{"compound": "AuPd5As2", "space_group": "Immm", "method": "DFT-r2SCAN", "main component Vzz of the EFG tensor at Au [×10²¹ V/m²]": 9.85, "asymmetry parameter of the electric field gradient at Au": 0.63, "magnitude of CQ(Au) [MHz]": 130, "highest nuclear quadrupole resonance frequency of gold [MHz]": 69.3}
{"compound": "TeSe4", "space_group": "Cc", "system": "conduction-band electrons", "method": "r²SCAN with spin–orbit coupling", "remark": "The undoped crystal's own electrons and holes change the coefficient by 10 μV/K or more up to 10¹⁸ per cm³ at 600 K and up to 10¹⁹ at 900 K, and the second set's often at heavier doping and lower temperature too. Those values, of which some even have their sign reversed, hang on the gap, and on giving electrons and holes the same relaxation time. r2SCAN usually makes a gap too narrow. HSE06 gives these bands a gap of 1.09 eV", "peak relaxation-time-normalized power factor at 600 K [×10¹⁰ W/(m K² s)]": 21, "peak relaxation-time-normalized power factor at 900 K [×10¹⁰ W/(m K² s)]": 25}
{"compound": "ScY2N3", "space_group": "P-3m1", "system": "yttrium vacancy", "method": "r²SCAN with HSE06 band edges", "(2+/3+) thermodynamic transition level above the valence band edge [eV]": 0.30, "(2+/3+) thermodynamic transition level below the conduction band edge [eV]": 0.69}
{"compound": "CdO", "space_group": "Fm-3m", "system": "sulfur-on-oxygen substitution, at the defect's most favorable μ limit", "method": "r²SCAN with HSE06 band edges", "remark": "further charges may be stable", "formation energy at the VBM for charge state +2 [eV]": 1.09, "formation energy at the VBM for charge state +1 [eV]": 1.19, "formation energy at the VBM for charge state 0 [eV]": 1.11}
{"compound": "RuPd2Pt9", "space_group": "P4/mmm", "method": "DFT-r2SCAN", "asymmetry parameter of the electric field gradient at Ru": 0.16}
{"compound": "InAuPt4", "space_group": "P21/m", "system": "197Au Mössbauer spectroscopy", "method": "DFT-r2SCAN", "QS(Au) [mm/s]": 1.16, "main component Vzz of the EFG tensor at Au [×10²¹ V/m²]": 9.53, "asymmetry parameter of the electric field gradient at Au": 0.97}
{"compound": "moganite-type AlPO4", "space_group": "P2/c", "system": "at a temperature of 300 K", "method": "DFT-r2SCAN", "four-phonon percentage of the total scattering rate of heat-carrying phonons": 6, "coherences' conductivity κC as a percentage of total lattice thermal conductivity": 11}
{"compound": "Ba2AuAl4Ge3", "space_group": "P-4m2", "method": "DFT-r2SCAN", "magnitude of CQ(Au) [MHz]": 324, "highest nuclear quadrupole resonance frequency of gold [MHz]": 162}